{"formula": "ordered Sc₀.₂Al₀.₄Ga₀.₄N", "sg": "I4̄m2", "case": "Imm2-ordered, unlike-pair fraction 0%", "xc": "PBEsol", "remark": "doubtful: it relaxed to a cell whose proportions differ from the given one's by over 8%", "relative energy taking the Imm2 atomic ordering with 40% unlike-species pairs as zero [meV per atom]": -0.633}